Calculated properties

Within r2SCAN, the Cu-doped (11-22)[1-100] symmetric tilt GB in hcp Ru (replacing Ru at the most compressed boundary site, coverage of one solute atom per 0.95 nm²) (remark: this method missed its lab check) is found to have an impurity segregation energy with respect to the substitutional position in bulk Ru (negative = attractive) of -0.19 eV.